1. RhPt2Sn in P4/mmm, No. 123, -1.2% uniaxial deformation along [110]: DFT (PBEsol) density of states within about 0.2 eV of the Fermi energy 0.634 states/eV per atom, ⟨vF⟩ 3.075 10⁵ m/s, E(ε) − E(0) 2.219 meV per atom, σ_uniaxial (tensile > 0) -3.845 GPa
2. Ga2BiSbO8 in Immm, No. 71, in the unit cell of Al2BiSbO8: HSE06 hybrid DFT calculated Eg 2.3 eV
3. Ta3ZrTi2N6 in P4/mmm, No. 123: HSE06 hybrid DFT E_f -1.4 eV per atom
4. TiSnTe4 in I-4, No. 82: PET-OMAD-S (machine-learned potential) E_f -0.2 eV per atom